Simulation summary

formula, space group, system, theory, remark, result
Gd3ScO, Pm-3m, -2.4% biaxial strain in the (001) plane, DFT (PBEsol), not the ground state, atomic volume 21.9 Å3/atom
Al4NP2As, #115, on the lattice of Ga4NP2As, evGW@r2SCAN, -, calculated E_g (direct) 1.975 eV
RbLiZrF6, #149, -, G0W0+BSE, -, binding energy of the first direct exciton 3.890 eV; lowest bright exciton energy 7.901 eV; real part of the complex refractive index at 589 nm with excitonic effects 1.445
LaTaNbCu2, #119, -, DFT (PBEsol), -, atomic volume 19.0 Å3/atom
YPd, #63, -, hybrid DFT (HSE06), without LO-TO splitting, highest optical phonon frequency at Γ 168 1/cm
SrZn2Si2N, Fmmm, -, HISS, -, density of states within about 0.4 eV of the Fermi energy 0.157 states/eV per atom; Γ-point frequency of the computational cell's topmost phonon branch 1075 1/cm
BaAg3Ga, #107, -, AM05, -, enthalpy of formation -0.20 eV atom⁻¹
AgSe2O5, #15, -, SevenNet-0+D3(BJ) (machine-learned potential), -, atomic volume 16.0 Å3/atom